GaInO4Zn (R3m, no. 160), under +4.5% shear between [0001] and [11-20] | BLYP | strain energy per atom: 4.615 meV atom⁻¹ | σ_shear: 2.600 GPa